Task: estimate the r2SCAN on HSE06 geometries result for a Cr-for-Si substitution in 4H-carborundum (P6<sub>3</sub>mc, #186) (4H polytype, charge -2, spin 2, on the quasi-cubic site of Si, about C3v symmetry, nucleus: C with 3 Si at 1.83 Å and 1 Cr at 2.05 Å, 2.05 Å from the atom with the most spin) (remark: in a test radical the isotropic part was over 25% off the all-electron value).
Answer: ¹³C Fermi contact term a -11.2 MHz and dipolar ¹³C hyperfine coupling constant T (A∥ = a<sub>iso</sub> + 2T) -0.43 MHz

Q: What does DD-PBE0 on HSE06 geometries give for substitutional Al in diamond (carbon) (charge 0, spin 1/2, about C3v symmetry, nucleus: C with 4 C at 1.53 to 1.55 Å, 2.34 Å from the atom with the most spin, mean of 3 alike)?
A: The ¹³C Fermi contact term a is 17.5 MHz, the dipolar ¹³C hyperfine coupling constant T (A∥ = a<sub>iso</sub> + 2T) is 5.93 MHz and the net spin within the atom's Voronoi cell is 0.041 electrons.